Simulation summary

crystal  system  functional  remark  result
amorphous Ga2O3  O atom (bonded to 3 Ga; 2.60 Å from the defect) at interstitial H (charge -1; as H on metal; nearest metals Ga at 1.6 Å, Ga at 2.3 Å, Ga at 3.0 Å, Ga at 3.1 Å and Ga at 3.2 Å)  LAK on r2SCAN geometries  such values missed their lab check; a learned potential made the glass; usually not the lowest form at this charge  NQCC C_Q for ¹⁷O 4.99 MHz
a-InGaZnO (In:Ga:Zn = 1:1:2)  O atom (bonded to 2 In and 2 Zn; to 2 In and 1 Zn without the defect; 3.96 Å from the defect) at an O vacancy holding two H (charge +2; as one H on metal and a hydroxyl; the missing O was bonded to 2 In and 2 Zn; nearest metals Zn at 1.9 Å, In at 2.2 Å, In at 2.5 Å, Zn at 2.6 Å and Ga at 3.3 Å)  LAK on r2SCAN geometries  such values missed their lab check; a learned potential made the glass  NQCC C_Q for ¹⁷O 1.86 MHz
a-InGaZnO (In:Ga:Zn = 3:2:1)  O atom (bonded to 3 In and 1 Zn at 2.03 to 2.25 Å), undefected host, quenched structure no. 5  LAK on r2SCAN geometries  such values missed their lab check; a learned potential made the glass; the sign means little, as η is near 1  NQCC C_Q for ¹⁷O -1.64 MHz
a-InZnO (In:Zn = 1:2)  O atom (bonded to 2 In and 1 Zn; 3.22 Å from the defect) at an O vacancy holding one H (charge -1; as H on metal; the missing O was bonded to 3 In and 1 Zn; nearest metals In at 2.2 Å, In at 2.2 Å, Zn at 2.3 Å, In at 2.3 Å and In at 3.1 Å)  HSE06 on r2SCAN geometries  such values missed their lab check; a learned potential made the glass; it may ionize in a larger cell; metals trap two of the electrons, and in HSE06 such forms are almost never as stable as charge +1  NQCC C_Q for ¹⁷O 4.23 MHz
a-InGaZnO (In:Ga:Zn = 1:3:6)  O atom (bonded to 3 Ga at 1.85 to 1.88 Å), undefected host, quenched structure no. 8  LAK on r2SCAN geometries  such values missed their lab check; a learned potential made the glass  NQCC C_Q for ¹⁷O 5.43 MHz
a-InGaZnO (In:Ga:Zn = 2:3:1)  O atom (bonded to 2 In and 1 Ga at 1.84 to 2.13 Å), undefected host, quenched structure no. 8  LAK on r2SCAN geometries  such values missed their lab check; a learned potential made the glass  NQCC C_Q for ¹⁷O 5.80 MHz
a-GaZnO (Ga:Zn = 5:1)  O atom (bonded to 3 Ga at 1.86 to 1.99 Å), undefected host, quenched structure no. 5  LAK on r2SCAN geometries  such values missed their lab check; a learned potential made the glass  NQCC C_Q for ¹⁷O 5.41 MHz
a-InZnO (In:Zn = 5:1)  O atom (bonded to 3 In; 2.62 Å from the defect) at an O vacancy (charge +2; the missing O was bonded to 4 In; nearest metals In at 2.1 Å, In at 2.4 Å, In at 2.6 Å, In at 3.1 Å and In at 3.1 Å)  LAK on r2SCAN geometries  such values missed their lab check; a learned potential made the glass  NQCC C_Q for ¹⁷O 4.69 MHz
a-InGaZnO (In:Ga:Zn = 1:3:2)  O atom (neighbours Ga at 1.87 Å (which has 4 O), Ga at 1.89 Å (4 O), Zn at 2.10 Å (4 O); 2.52 Å from the defect) at an O vacancy with one H 3.9 Å away (charge -1; as H on metal; the missing O was bonded to 2 Ga and 1 Zn; the metals nearest to the vacant site are Zn at 1.2 Å, Ga at 1.8 Å, Ga at 2.2 Å, Zn at 3.1 Å and Zn at 3.6 Å)  HSE06 on r2SCAN geometries  such values missed their lab check; a learned potential made the glass; metals trap two of the electrons, and in HSE06 such forms are almost never as stable as charge +1; includes a lasting rearrangement of the glass  NQCC C_Q for ¹⁷O 6.49 MHz; electric field gradient asymmetry parameter 0.71
a-InGaZnO (In:Ga:Zn = 2:1:2)  O atom (bonded to 2 In and 1 Ga at 1.85 to 2.16 Å), undefected host, quenched structure no. 6  LAK on r2SCAN geometries  such values missed their lab check; a learned potential made the glass  NQCC C_Q for ¹⁷O 4.18 MHz
a-InGaO (In:Ga = 1:5)  O atom (bonded to 3 Ga; 3.02 Å from the defect) at interstitial H (charge -1; as H on metal; nearest metals Ga at 1.5 Å, In at 2.3 Å, Ga at 2.3 Å, Ga at 3.5 Å and Ga at 3.5 Å)  r2SCAN meta-GGA  such values missed their lab check; a learned potential made the glass; usually not the lowest form at this charge; includes a lasting rearrangement of the glass  NQCC C_Q for ¹⁷O 5.23 MHz; electric field gradient asymmetry parameter 0.49
amorphous In2O3  O atom (bonded to 4 In at 2.08 to 2.24 Å), undefected host, quenched structure no. 7  LAK on r2SCAN geometries  such values missed their lab check; a learned potential made the glass  NQCC C_Q for ¹⁷O 2.44 MHz
a-InZnO (In:Zn = 2:1)  O atom (bonded to 3 In at 2.05 to 2.09 Å), undefected host, quenched structure no. 7  r2SCAN with semicore states  such values missed their lab check; a learned potential made the glass  NQCC C_Q for ¹⁷O 2.99 MHz
a-GaZnO (Ga:Zn = 1:1)  O atom (bonded to 1 Ga and 3 Zn; 3.01 Å from the defect) at an O vacancy (charge +2; the missing O was bonded to 2 Ga and 2 Zn; nearest metals Ga at 1.8 Å, Ga at 2.0 Å, Zn at 2.1 Å, Zn at 2.6 Å and Zn at 3.4 Å)  HSE06 on r2SCAN geometries  such values missed their lab check; a learned potential made the glass  NQCC C_Q for ¹⁷O 2.94 MHz
a-InGaZnO (In:Ga:Zn = 10:1:1)  O atom (bonded to 4 In at 2.14 to 2.29 Å), undefected host, quenched structure no. 5  r2SCAN with semicore states  such values missed their lab check; a learned potential made the glass; the sign means little, as η is near 1  NQCC C_Q for ¹⁷O -0.98 MHz
a-GaZnO (Ga:Zn = 1:5)  O atom (of a hydroxyl; neighbours Zn at 1.97 Å (which has 4 O), Zn at 2.04 Å (4 O), Zn at 2.12 Å (5 O); H at 0.987 Å; 0.99 Å from the defect) at interstitial H (charge +1; as a hydroxyl; nearest metals Zn at 2.4 Å, Zn at 2.4 Å, Zn at 2.5 Å, Zn at 2.5 Å and Zn at 2.7 Å)  LAK on r2SCAN geometries  such values missed their lab check; a learned potential made the glass  NQCC C_Q for ¹⁷O -5.49 MHz; electric field gradient asymmetry parameter 0.20
a-InGaZnO (In:Ga:Zn = 5:1:3)  O atom (bonded to 2 Ga and 1 Zn; 3.90 Å from the defect) at interstitial H (charge -1; as H on metal; nearest metals Zn at 1.7 Å, In at 1.9 Å, Zn at 2.5 Å, Ga at 2.9 Å and In at 3.2 Å)  HSE06 on r2SCAN geometries  such values missed their lab check; a learned potential made the glass; usually not the lowest form at this charge  NQCC C_Q for ¹⁷O 3.43 MHz
a-GaZnO (Ga:Zn = 2:1)  O atom (bonded to 2 Ga and 1 Zn; 3.42 Å from the defect) at interstitial H (charge -1; as a hydroxyl; nearest metals Ga at 2.4 Å, Ga at 2.4 Å, Ga at 2.7 Å, Zn at 2.8 Å and Ga at 3.1 Å)  r2SCAN meta-GGA  such values missed their lab check; a learned potential made the glass; metals trap two of the electrons; includes a lasting rearrangement of the glass  NQCC C_Q for ¹⁷O 4.25 MHz; electric field gradient asymmetry parameter 0.23
amorphous In-Ga-Zn oxide (In:Ga:Zn = 4:2:3)  O atom (bonded to 1 Ga and 3 Zn; 3.30 Å from the defect) at an O vacancy holding one H (charge -1; as H on metal; the missing O was bonded to 1 In, 1 Ga and 2 Zn; nearest metals Ga at 1.7 Å, Zn at 1.9 Å, Zn at 1.9 Å, In at 2.6 Å and Ga at 3.2 Å)  r2SCAN meta-GGA  such values missed their lab check; a learned potential made the glass; metals trap two of the electrons, and in HSE06 such forms are almost never as stable as charge +1  NQCC C_Q for ¹⁷O 2.51 MHz; electric field gradient asymmetry parameter 0.64
a-InGaZnO (In:Ga:Zn = 3:1:2)  O atom (bonded to 1 In, 1 Ga and 2 Zn; 2.67 Å from the defect) at interstitial H (charge -1; as H on metal; nearest metals In at 1.8 Å, Zn at 2.0 Å, Ga at 2.7 Å, In at 2.8 Å and Zn at 2.9 Å)  LAK on r2SCAN geometries  such values missed their lab check; a learned potential made the glass; usually not the lowest form at this charge; includes a lasting rearrangement of the glass  NQCC C_Q for ¹⁷O 1.88 MHz
a-InZnO (In:Zn = 1:1)  O atom (bonded to 1 In and 2 Zn; 3.42 Å from the defect) at interstitial H (charge +1; as a hydroxyl; nearest metals In at 2.6 Å, In at 2.6 Å, In at 2.8 Å, Zn at 2.9 Å and Zn at 3.1 Å)  LAK on r2SCAN geometries  such values missed their lab check; a learned potential made the glass  NQCC C_Q for ¹⁷O 4.64 MHz
a-GaZnO (Ga:Zn = 1:2)  O atom (bonded to 1 Ga and 3 Zn; 2.93 Å from the defect) at an O vacancy holding one H (charge -1; as H on metal; the missing O was bonded to 1 Ga and 2 Zn; nearest metals Zn at 1.4 Å, Ga at 1.6 Å, Zn at 2.3 Å, Zn at 3.2 Å and Zn at 3.3 Å)  LAK on r2SCAN geometries  such values missed their lab check; a learned potential made the glass; metals trap two of the electrons, and in HSE06 such forms are almost never as stable as charge +1  NQCC C_Q for ¹⁷O -2.40 MHz
a-InGaZnO (In:Ga:Zn = 1:1:4)  O atom (bonded to 1 In and 2 Zn; 2.88 Å from the defect) at an O vacancy holding one H (charge -1; as H on metal; the missing O was bonded to 1 Ga and 2 Zn; nearest metals Zn at 1.4 Å, Ga at 1.8 Å, Zn at 2.0 Å, Zn at 3.4 Å and In at 3.6 Å)  r2SCAN meta-GGA  such values missed their lab check; a learned potential made the glass; it may ionize in a larger cell; metals trap two of the electrons, and in HSE06 such forms are almost never as stable as charge +1  NQCC C_Q for ¹⁷O 4.84 MHz; electric field gradient asymmetry parameter 0.31
a-InGaZnO (In:Ga:Zn = 2:1:1)  O atom (bonded to 2 In and 1 Ga; 2.91 Å from the defect) at an O vacancy (charge 0; the missing O was bonded to 1 In and 2 Ga; nearest metals In at 1.6 Å, Ga at 1.7 Å, Ga at 2.2 Å, Zn at 3.4 Å and Zn at 3.5 Å)  LAK on r2SCAN geometries  such values missed their lab check; a learned potential made the glass  NQCC C_Q for ¹⁷O 4.67 MHz
amorphous In-Ga oxide (In:Ga = 3:1)  O atom (bonded to 2 In and 2 Ga at 1.89 to 2.27 Å), defect-free, quenched sample 7  r2SCAN with semicore states  such values missed their lab check; a learned potential made the glass  NQCC C_Q for ¹⁷O -2.33 MHz
a-InGaZnO (In:Ga:Zn = 2:1:3)  O atom (bonded to 2 Ga and 2 Zn; 3.30 Å from the defect) at an O vacancy (charge 0; the missing O was bonded to 1 In, 1 Ga and 1 Zn; nearest metals Ga at 1.7 Å, Zn at 1.7 Å, In at 2.2 Å, In at 3.0 Å and Zn at 3.3 Å)  LAK on r2SCAN geometries  such values missed their lab check; a learned potential made the glass  NQCC C_Q for ¹⁷O -2.77 MHz
a-InGaZnO (In:Ga:Zn = 1:4:1)  O atom (of a hydroxyl; neighbours In at 2.11 Å (which has 5 O), In at 2.17 Å (5 O); H at 0.974 Å; 0.97 Å from the defect) at interstitial H (charge -1; as a hydroxyl; nearest metals Ga at 2.5 Å, In at 2.7 Å, In at 2.8 Å, In at 3.2 Å and Ga at 3.2 Å)  LAK on r2SCAN geometries  such values missed their lab check; a learned potential made the glass; metals trap two of the electrons, and in HSE06 such forms are almost never as stable as charge +1; the sign means little, as η is near 1  NQCC C_Q for ¹⁷O -6.81 MHz; electric field gradient asymmetry parameter 0.90
a-InGaO (In:Ga = 2:1)  O atom (bonded to 3 In and 1 Ga at 2.03 to 2.21 Å), undefected host, quenched structure no. 5  LAK on r2SCAN geometries  such values missed their lab check; a learned potential made the glass  NQCC C_Q for ¹⁷O -1.69 MHz
a-InGaO (In:Ga = 1:1)  O atom (bonded to 2 In and 1 Ga; 3.76 Å from the defect) at interstitial H (charge -1; as H on metal; nearest metals Ga at 1.8 Å, In at 1.9 Å, In at 3.0 Å, In at 3.6 Å and In at 3.7 Å)  HSE06 on r2SCAN geometries  such values missed their lab check; a learned potential made the glass; usually not the lowest form at this charge; includes a lasting rearrangement of the glass  NQCC C_Q for ¹⁷O -3.68 MHz
amorphous In-Ga-Zn oxide (In:Ga:Zn = 4:1:1)  O atom (bonded to 1 In, 1 Ga and 2 Zn; 3.61 Å from the defect) at an O vacancy holding one H (charge -1; as H on metal; the missing O was bonded to 2 In, 1 Ga and 1 Zn; nearest metals In at 1.7 Å, Ga at 1.8 Å, Zn at 2.3 Å, In at 2.5 Å and Zn at 3.8 Å)  LAK on r2SCAN geometries  such values missed their lab check; a learned potential made the glass; metals trap two of the electrons, and in HSE06 such forms are almost never as stable as charge +1  NQCC C_Q for ¹⁷O -2.91 MHz
a-InGaZnO (In:Ga:Zn = 3:1:1)  O atom (bonded to 3 In and 1 Ga; 2.84 Å from the defect) at an O vacancy with one H 3.6 Å away (charge -1; as H on metal; the missing O was bonded to 3 In; the metals nearest to the vacant site are Ga at 1.7 Å, In at 1.7 Å, In at 2.3 Å, In at 3.1 Å and In at 3.1 Å)  HSE06 on r2SCAN geometries  such values missed their lab check; a learned potential made the glass; it may ionize in a larger cell; metals trap two of the electrons, and in HSE06 such forms are almost never as stable as charge +1  NQCC C_Q for ¹⁷O -3.28 MHz
a-InGaZnO (In:Ga:Zn = 1:2:1)  O atom (bonded to 3 Ga; 3.24 Å from the defect) at interstitial H (charge +1; as a hydroxyl; nearest metals Ga at 2.3 Å, Ga at 2.6 Å, In at 2.7 Å, Ga at 2.8 Å and In at 3.0 Å)  LAK on r2SCAN geometries  such values missed their lab check; a learned potential made the glass  NQCC C_Q for ¹⁷O 5.05 MHz